First-principles data

crystal; symmetry; functional; result
Ga2GeSe; No. 122; DFT-r2SCAN; "normalized first moment of the occupied Ge 4p projected density of states about the VBM -2.42 eV; per-atom electron population of the occupied Se(4p) states 4.4; normalized first moment of the occupied Se 4p projected density of states about the VBM -3.66 eV"
Ni3CoFe2; No. 65; DFT-r2SCAN; "mean Bader atomic volume of iron 10.5 Å³; mean Bader atomic volume of cobalt 10.8 Å³; mean Bader atomic volume of nickel 11.4 Å³"
Pb2RaSe3; No. 71; DFT-HSE06; "calculated smallest direct band-gap energy Eg,dir 2.06 eV; calculated band gap in the presence of spin-orbit coupling 1.25 eV; calculated spin-orbit-corrected direct band-gap energy 1.30 eV"
WCrLaCaO6; No. 7; r2SCAN+U shifted to the HSE06 gap; "long-wavelength index of refraction 2.38; ε∞ 5.66; index of refraction at 589 nm 2.16; double refraction at long wavelengths 0.065; Δn at 589 nm 0.230; photon energy at which the direct absorption coefficient reaches 1 μm⁻¹ 1.58 eV"
PbSr4Te5; No. 139; r2SCAN+rVV10; "modulus of rigidity 23.1 GPa; E-modulus 57.6 GPa; negative ratio of transverse to axial strain 0.25; ρ 5.44 g cm⁻³; bulk modulus B 38.0 GPa; universal anisotropy factor AU 1.4"
MgCuCsF6; No. 74; r2SCAN shifted to the HSE06 gap; "long-wavelength index of refraction 1.59; ε∞ 2.54; index of refraction at 589 nm 1.64; double refraction at long wavelengths 0.057; Δn at 589 nm 0.080; V-number 17"
NaAg2SbBr8; P2/m; r2SCAN+rVV10; occupied Br 4p band centre relative to EF -2.27 eV
Rh6NbTi5; No. 71; DFT-r2SCAN; "small-sphere absorption in water over the 400–700 nm range 11 μm²/μm³; small-sphere absorption in water over the 700–1350 nm range 3.3 μm²/μm³"
SrN2O6; No. 43; DFT-r2SCAN; "hole effective mass along the a axis 11 m₀; hole effective mass along the b axis 20 m₀; hole effective mass along the c axis 34 m₀"
Mn12P5; No. 87; DFT-r2SCAN; "mean Bader atomic volume of manganese 10.8 Å³; mean Bader atomic volume of phosphorus 16.0 Å³"
Mo2CuSbO8; No. 15; DFT-r2SCAN; "elastic constant C11 149 GPa; elastic constant C12 49.0 GPa; elastic constant C13 36.9 GPa; elastic constant C22 132 GPa; elastic constant C23 42.4 GPa; elastic constant C33 158 GPa"
rocksalt SnP; -; DFT-r2SCAN; "per-atom electron population of the occupied Sn(5s) states 1.5; occupied Sn 5s band centre relative to EF -7.00 eV; per-atom electron population of the occupied Sn(5p) states 2.1; per-atom electron population of the occupied P(3p) states 3.7; occupied P 3p band centre relative to EF -3.57 eV"